DFT results

According to optB88-vdW//rev-vdW-DF2, the dissociation of adsorbed HCOOH into adsorbed COOH and H on CH2CHCH2-precovered Mo(321) (2.7 CH2CHCH2 per nm²) (1.11 nm² cell) (remark: the same calculation in rev-vdW-DF2 missed its lab check on clean surfaces' barriers; the barrier may be too high, as the path starts above the reactants' lowest state; any barrier to entering the layer is left out) has a TS energy vs. gas-phase reactant of -1.03 eV.